r2SCAN shifted to the HSE06 gap gives CdSe2O5 (C2/c) a refractive index n for 589 nm light polarised normal to (001) of 1.80, a RI at 589 nm (along b) of 2.00 and a refractive index along the a axis at 589 nm of 2.05.
r2SCAN+U shifted to the HSE06 gap gives MnSb4O12 (P1) a refractive index at 589 nm for light polarized at 29° to b of 2.15, a refractive index (589 nm, 13° from c) of 2.18 and a 589 nm refractive index along an indicatrix axis inclined at 32° to a of 2.19.
r2SCAN+rVV10 shifted to the HSE06 gap gives monoclinic C₅H₁₄N₂O₇Se₂V (P2₁) a RI at 589 nm (along b) of 1.70, a refractive index (589 nm, 24° from c) of 1.71 and a 589 nm refractive index along an indicatrix axis inclined at 25° to a of 1.76.
r2SCAN+U+rVV10 shifted to the HSE06 gap predicts that trigonal Cl₆CrPbRb (P312) has a n⊥c (λ = 589 nm) of 1.87 and a refractive index along the c axis at 589 nm of 1.80.
r2SCAN+U shifted to the HSE06 gap gives orthorhombic CrO₈VW₂ (Cmmm) a refractive index along the a axis at 589 nm of 3.36, a RI at 589 nm (along b) of 2.59 and a refractive index along the c axis at 589 nm of 2.69.
r2SCAN+U+rVV10 shifted to the HSE06 gap gives monoclinic As₄F₁₈Fe (P2₁/c) a 589 nm refractive index along an indicatrix axis inclined at 15° to a of 1.51, a RI at 589 nm (along b) of 1.51 and a refractive index (589 nm, 59° from c) of 1.53.
r2SCAN+rVV10 shifted to the HSE06 gap predicts that monoclinic C₁₄H₉IN₄O₂ (P2₁) has a RI at 589 nm (along b) of 1.84, a 589 nm refractive index along an indicatrix axis inclined at 20° to a of 1.93 and a refractive index (589 nm, 14° from c) of 2.13.
r2SCAN+U+rVV10 shifted to the HSE06 gap gives monoclinic Cl₃CoCu (C2/m) a RI at 589 nm (along b) of 1.92, a refractive index n for 589 nm light polarised normal to (001) of 1.96 and a refractive index along the a axis at 589 nm of 2.11.
r2SCAN shifted to the HSE06 gap gives trigonal F₆InKZr (P3̄1c) a n⊥c (λ = 589 nm) of 1.61 and a refractive index along the c axis at 589 nm of 1.66.
r2SCAN+U shifted to the HSE06 gap gives monoclinic CoO₆SbSr₂ (C2/m) a RI at 589 nm (along b) of 2.12, a refractive index (589 nm, 3° from c) of 2.13 and a refractive index at 589 nm for light polarized almost perpendicular to the bc plane of 2.39.
r2SCAN+rVV10 shifted to the HSE06 gap predicts that monoclinic C₈H₁₀Mn₃N₈O₁₀ (P2₁/c) has a refractive index (589 nm, 27° from c) of 1.56, a RI at 589 nm (along b) of 1.84 and a 589 nm refractive index along an indicatrix axis inclined at 34° to a of 1.90.
r2SCAN+rVV10 shifted to the HSE06 gap predicts that triclinic C₁₀H₁₀N₄PtS₄ (P1̄) has a refractive index at 589 nm for light polarized at 6° to b of 1.23, a 589 nm refractive index along an indicatrix axis inclined at 11° to a of 1.56 and a refractive index at 589 nm nearly normal to the ab plane of 2.91.
r2SCAN+rVV10 shifted to the HSE06 gap gives triclinic Cr(C₃H₆O)₂(SCN)₂ (P1̄) a refractive index at 589 nm for light polarized at 49° to b of 1.65, a refractive index (589 nm, 22° from c) of 1.70 and a 589 nm refractive index along an indicatrix axis inclined at 16° to a of 2.13.
r2SCAN+rVV10 shifted to the HSE06 gap predicts that Zr3Br2Cl4 (P3m1) has a n⊥c (λ = 589 nm) of 5.11 and a refractive index along the c axis at 589 nm of 2.42.
In experiments on Sb2O3 (Pccn), the refractive index is 2.35 (orthorhombic, at 589 nm) and the refractive index is 2.35 (valentinite, at 589 nm, anisotropic crystal). r2SCAN shifted to the HSE06 gap predicts that Sb2O3 (Pccn) has a refractive index along the a axis at 589 nm of 2.13, a RI at 589 nm (along b) of 2.31 and a refractive index along the c axis at 589 nm of 2.31.
r2SCAN+U+rVV10 shifted to the HSE06 gap gives trigonal Br₆MnTh (P3̄1m) a n⊥c (λ = 589 nm) of 1.93 and a refractive index along the c axis at 589 nm of 2.04.